When a Ga atom (neighbours O at 1.80, 1.85, 1.88 and 1.97 Å; nearest metal Zn at 2.94 Å; 4.08 Å from the defect) at an O vacancy (charge +1; the missing O was bonded to 2 In, 1 Ga and 1 Zn; nearest metals Ga at 1.8 Å, Zn at 2.3 Å, In at 2.4 Å, In at 3.1 Å and Ga at 3.7 Å) in low-density amorphous InGaZnO4 (5.24 g/cm³) is calculated with HSE06 on r2SCAN geometries (remark: not checked against measurements; a learned potential made the glass; this method's Ga and In couplings were 30 to 70% too small in two measured radicals; the isotropic part lacks core polarization; this form is never the stable one in HSE06), the A_iso(⁶⁹Ga) is 81.7 MHz, the principal ⁶⁹Ga hyperfine coupling constant of smallest magnitude is 76.7 MHz, the intermediate-magnitude ⁶⁹Ga A-tensor principal component is 77.4 MHz and the principal ⁶⁹Ga HFCC (largest in magnitude) is 91.1 MHz.
We ran r²SCAN on a Ga atom (neighbours O at 1.81, 1.86, 1.89 and 1.90 Å; nearest metal Ga at 2.74 Å; 3.11 Å from the defect) at an O vacancy (charge +1; the missing O was bonded to 3 Ga; nearest metals Ga at 1.7 Å, Ga at 1.8 Å, Ga at 2.1 Å, Ga at 3.1 Å and Ga at 3.1 Å) in non-crystalline Ga2O3 (remark: not checked against measurements; a learned potential made the glass; this method's Ga and In couplings were 30 to 70% too small in two measured radicals; the isotropic part lacks core polarization; this form is never the stable one in HSE06) and found that its A_iso(⁶⁹Ga) is 147 MHz, its principal ⁶⁹Ga hyperfine coupling constant of smallest magnitude is 143 MHz, its intermediate-magnitude ⁶⁹Ga A-tensor principal component is 143 MHz and its principal ⁶⁹Ga HFCC (largest in magnitude) is 154 MHz.